DFT results

cubic BAs in F-43m, Si on As's site next to a vacancy of B, in its lowest form at each charge by DD-r2SCAN (remark: not checked against measurements) -> lowest eigenvalue of the elastic dipole tensor in charge state -2, with the Fermi level at the VBM (positive for lattice expansion) -16.9 eV, P_2 (principal elastic dipole components ordered P_1 ≤ P_2 ≤ P_3, positive = expansive), q = -2, E_F = E_VBM 2.6 eV, largest eigenvalue of the defect force-dipole tensor at charge -2, with the Fermi level at the valence band edge (positive when the defect expands the lattice) 2.6 eV
cubic diamond (carbon), tin–nitrogen complex (Sn_C–N_C), charge 0, spin 1/2, about Cs symmetry, nucleus: C with 3 C at 1.49 to 1.50 Å, with the most spin by HSE06 -> isotropic ¹³C hyperfine coupling constant 175 MHz, axial component b of the carbon-13 hyperfine tensor (A∥ = a + 2b) 66.4 MHz, local spin population from Voronoi analysis 0.562 electrons, spin-up minus spin-down s occupation in the atom's PAW sphere 0.036 electrons, PAW-sphere p spin population of the atom 0.361 electrons
isolated W atom adsorbed on Pt(111) covered by two pseudomorphic Ag overlayers by transition-state theory on r2SCAN+rVV10 with PBEsol's prefactor (remark: not checked against measurements; the slab's magnetism may be an artefact; the added element's arrangement is assumed; only a scale, as the barrier is under 3 kT) -> site-to-site jump frequency per path along the easiest direction at 25 °C 5.7e+11 s⁻¹, site-to-site jump frequency per path along the easiest direction at 100 °C 6.8e+11 s⁻¹, site-to-site jump frequency per path along the easiest direction at 250 °C 8.3e+11 s⁻¹, site-to-site jump frequency per path along the easiest direction at 400 °C 9.2e+11 s⁻¹
amorphous Al2O3/amorphous In3GaZn2O8 heterostructure, O atom (bonded to 1 N at 1.42 Å and 2 In at 2.17 to 2.23 Å; bonded to the added N; 6.9 Å into the amorphous In3GaZn2O8 from the other interface) at an O vacancy with added N (charge +4; spin moment 1 μB; 6.9 Å into the amorphous In3GaZn2O8 from the interface) in a stack by r2SCAN ΔSCF on HSE06 geometries (remark: atoms' shifts narrowly missed their lab check; one small model of the interface; the mean of any spin-split line; includes a wider rearrangement of the stack; an unsure alignment; atoms move off their sites) -> core-level shift (CLS) of O 1s from its mean binding energy inside the pristine (defect-free) amorphous In3GaZn2O8 3.14 eV
water-induced Ge–Si bond scission in aqueous Ge(SiH3)(OH)2-SiH3 (a molecular model of SiGe), 1 extra explicit H2O, pure water, direct path, no adduct by r2SCAN-D4/SMD//B3LYP-D4 (remark: this method missed its lab check; the change with temperature is unreliable; ωB97M-V's barriers for Ge and SiGe are far above those from measured etch rates) -> log10 of the per-bond transition state theory rate in s⁻¹ at 80 °C in pure H2O -11.7, log10 of the per-bond transition state theory rate in s⁻¹ at 160 °C in pure H2O -8.4
wurtzite-structure Zn0.67Mg0.33O with 16.7% of its cation sites occupied by Ca, zero stress, one Zn24Mg16Ca8O48 SQS supercell, coherent switching path through the planar layered-hexagonal structure by r²SCAN (remark: the same calculation in r2SCAN+rVV10 missed its lab check; probably an upper bound; real films switch at far lower fields) -> intrinsic coercive field from the maximum slope of the switching path, forward 8.0 MV/cm, homogeneous-switching coercive field from the path's steepest slope, backward 8.7 MV/cm
Sn monomer on Re(0001) by PBEsol (remark: the same calculation in r2SCAN+rVV10 missed its lab check on metal adatoms) -> ΔE_ads from the free atom (negative = exothermic) -4.441 eV
amorphous Ga-Zn oxide (Ga:Zn = 1:2), O atom (bonded to 1 Ga and 2 Zn; 3.96 Å from the defect) at interstitial H (charge -1; as a hydroxyl; nearest metals Zn at 2.2 Å, Zn at 2.4 Å, Zn at 2.4 Å, Zn at 2.5 Å and Zn at 2.6 Å) by LAK on r2SCAN geometries (remark: such values missed their lab check; a learned potential made the glass; metals trap two of the electrons, and in HSE06 such forms are almost never as stable as charge +1; includes a lasting rearrangement of the glass) -> ¹⁷O quadrupolar coupling constant C_Q 3.89 MHz
GeS2 (amorphous), one CH4 molecule, most favorable site in one cell, center to nearest glass atom 3.77 Å before insertion, shortest contact after insertion 3.24 Å for H–S by PBE0-D3(BJ) on r2SCAN+rVV10 geometries (remark: not checked against measurements; a learned potential made the glass) -> insertion energy (from the gas phase, negative when bound) -0.35 eV
β-Si3N4(0001) surface terminated with 6.0 NH2 and 6.0 NH per nm², band of the bend of NH bonded to two Si (mixed with the torsion of NH2 bonded to Si; the lower in wavenumber of 2 such; one mode per cell) at the reacting site before the step N-H* + N-HfCl3* → (N)2HfCl2* + HCl (earlier: HfCl4 binds at N-H and loses Cl as HCl), computational cell 1.5 nm² in area by PBEsol (remark: such values missed their lab check in r2SCAN+rVV10) -> harmonic frequency ω 689 cm^-1
SnO2 (amorphous), one Ne atom, at one cell's bottleneck, in a ring of 5 Sn and 5 O atoms, centred 1.64 Å from the nearest atom of the undisturbed glass, closest contact Ne to O 2.19 Å by PBE0-D3(BJ) on r2SCAN+rVV10 geometries (remark: not checked against measurements; a learned potential made the glass) -> energy barrier for permeation from the gas phase to the highest saddle point on the most favourable path through the glass 2.92 eV, activation energy for diffusion, from the most stable site to the top of the easiest path through the glass 2.23 eV
Zn-doped Si3Ge (P-4m2, 2.08% of Si sites substituted, 7.5×10²⁰ cm⁻³), chemically ordered alloy, supercell of neutral dopants, mm2 dopant site with 2 Si and 2 Ge nearest neighbors, lattice constants from undoped r2SCAN, SOC not included by TASK on r2SCAN geometries (remark: the same calculation in HSE06 missed its lab check; another form is close in energy, and other methods may prefer it) -> rigid-band optical effective mass of the undoped host along the c axis at the same hole density 0.344 m0, rigid-band basal-plane (⊥ c) hole optical mass of the dopant-free host at the same carrier concentration 0.343 m0
amorphous In-Ga-Zn oxide (In:Ga:Zn = 3:2:1), O atom (bonded to 2 In and 1 Ga; 2.96 Å from the defect) at an O vacancy (charge 0; the missing O was bonded to 1 In and 2 Ga; nearest metals Ga at 1.5 Å, Ga at 1.7 Å, In at 2.7 Å, Ga at 3.3 Å and Zn at 3.6 Å) by LAK on r2SCAN geometries (remark: such values missed their lab check; a learned potential made the glass) -> ¹⁷O quadrupolar coupling constant C_Q 5.05 MHz
a-InGaZnO (In:Ga:Zn = 1:3:6), O atom (bonded to 1 Ga and 2 Zn; 3.90 Å from the defect) at interstitial H (charge +1; as a hydroxyl; nearest metals Ga at 2.4 Å, Ga at 2.5 Å, Zn at 2.8 Å, In at 3.4 Å and Zn at 3.5 Å) by LAK on r2SCAN geometries (remark: such values missed their lab check; a learned potential made the glass) -> ¹⁷O quadrupolar coupling constant C_Q 4.93 MHz
(101) facet of anatase TiO2, fluorinated with 10.3 F per nm², reaction Ti* + F* + SiI4(g) → TiI* + SiFI3(g) at a top Ti atom (originally bonded to 4 O and 2 F), periodic surface cell, 1.16 nm² in area by r2SCAN+rVV10 (remark: not checked against measurements) -> reaction energy of ligand uptake -0.37 eV
uncoated RuAl(110) substrate, ordered monolayer of the thiol C4H10S (R-SH → RS* + ½ H2, R = butyl), molecular coverage 3.19 nm⁻², 2 per periodic cell by r2SCAN+rVV10 on rev-vdW-DF2 geometries (remark: not checked against measurements; r2SCAN+rVV10's magnetism here may be an artefact) -> SAM formation energy per molecule vs the unfunctionalized surface and gas-phase precursor (negative if exothermic) -2.56 eV, substrate workfunction (WF) before SAM deposition 4.82 eV
O3 adsorbed on hydroxylated MgO(111), with 13.1 bridging OH per nm², adsorbed without dissociation, 1.09/nm² by RPBE-D3//r2SCAN+rVV10 (remark: not checked against measurements; its spin isn't that in which it was relaxed; the gap nearly closes, so it's sensitive to the cell and method) -> adsorption energy E_ads (negative = exothermic) -0.77 eV
fluorinated bixbyite In2O3(111) at a bridging F coverage of 3.4 nm⁻², surface In atom (bonded to 5 O, and to Cl of the adsorbate; 1.3 Å below the adsorbate-free surface's top heavy atom) beside reacted SiMe3Cl (split into C3H9FSi (with F from the slab, with no bond to the surface) and Cl (on In)), adsorbed at an areal density of 0.56/nm² by r2SCAN ΔSCF on r2SCAN+rVV10 geometries (remark: its lab check passed, but had no case like this; other products may be lower) -> In 3d5/2 binding energy shift relative to the substrate peak 0.27 eV, In 3d5/2 BE shift from the substrate line (initial-state part only) 0.22 eV, final-state (screening) contribution to the In 3d5/2 binding energy shift from the substrate line 0.05 eV
a single Pt adatom on bare wurtzite ZnO(10-10) by r2SCAN+rVV10 (remark: this method missed its lab check on metal adatoms; one such structure, met by chance) -> E_ads (free-atom reference) after it has entered or rearranged the surface -3.584 eV
4H-carborundum in P63mc, mercury at the silicon position, 4H polytype, charge -1, spin 1/2, on the hexagonal site of Si, about C1 symmetry, nucleus: Hg with 4 C at 2.15 to 2.22 Å, part of the defect, 2.22 Å from the atom with the most spin by DD-PBE0 on HSE06 geometries (remark: the isotropic part lacks core polarization) -> Fermi contact hyperfine coupling of ¹⁹⁹Hg -705 MHz, anisotropic ¹⁹⁹Hg hyperfine constant b (A∥ = a + 2b) 173 MHz
N2H4 on C6H6-precovered Mo(110) (1.7 C6H6/nm²), slab area 1.75 × 10⁻¹⁴ cm² per cell by rev-vdW-DF2 (remark: this method missed its lab check on clean surfaces) -> E_ads (negative if bound) -1.38 eV
amorphous In-Ga-Zn oxide (In:Ga:Zn = 2:1:2), O atom (bonded to 1 In, 1 Ga and 2 Zn; 2.95 Å from the defect) at an O vacancy holding one H (charge +1; as H on metal; the missing O was bonded to 2 Ga and 1 Zn; nearest metals Ga at 1.7 Å, Zn at 2.1 Å, Ga at 2.8 Å, Zn at 2.9 Å and In at 3.4 Å) by HSE06 on r2SCAN geometries (remark: such values missed their lab check; a learned potential made the glass; includes a lasting rearrangement of the glass; the sign means little, as η is near 1) -> ¹⁷O quadrupolar coupling constant C_Q 2.53 MHz
the reaction TiCpCl3* → Ti(cyclo[CCHCHCHCH])Cl3* + H* on Si/Ti-terminated C54-TiSi2(131) (axes a < b < c) by harmonic transition-state theory on optB88-vdW//rev-vdW-DF2 (remark: the same calculation in rev-vdW-DF2 missed its lab check on barriers; an adsorbate's ring lies on the surface, and has nearly left its metal; close to its periodic image, so may depend on the cell's size; the barrier may be too low, as DFT didn't follow the whole path; a much lower path may exist; it probably has a faster way to split) -> common logarithm of the rate constant of the back reaction in s⁻¹ per site, at 300 °C and unit coverages -0.9
a shorted capacitor of polar (Pca21) Hf0.5Zr0.5O2 (001) between RuAl(110) electrodes, 8 cation planes thick, ordered alloy, CsCl-type RuAl strained to fit the film, abrupt single-domain model, polarization counted from cubic fluorite, with 1/2 F added for each outermost cation at its top interface, polarized toward the top interface, at the interface that the polarization points toward by r2SCAN+rVV10 (remark: not checked against measurements) -> areal density of contacts between zirconium in the film and ruthenium in the electrode 7.6 per nm², shortest contact distance between film Zr and electrode Ru atoms 2.78 Å, average length of interfacial contacts between Zr atoms of the film and Ru atoms of the electrode 3.22 Å, areal density of contacts between hafnium in the film and ruthenium in the electrode 7.6 per nm², shortest contact distance between film Hf and electrode Ru atoms 2.89 Å, average length of interfacial contacts between Hf atoms of the film and Ru atoms of the electrode 3.22 Å